First-principles data

cesium hexafluororhenate(IV) (Cs2ReF6) [No. 164], (0001) plane strained biaxially by -1.5% / r2SCAN meta-GGA / cell volume per atom 18.6 A^3/atom
CrFe3 [No. 166] / DFT (PBEsol) / mass density 8.411 g cm⁻³ / ⟨dNN⟩ 2.412 angstrom / cell parameter a 7.889 angstrom / c 2.412 angstrom / average distance from the Cr site to its 8 nearest neighbors 2.414 angstrom